Computed values

With r²SCAN, we obtain for a (110)-oriented surface of HfPd2 (I4/mmm) a surface energy of 1.6 J/m2. Calculations on Li3Ir8Ge5 (Pm-3m) with GGA-PBEsol yield a mean atomic volume of 13 Å³/atom.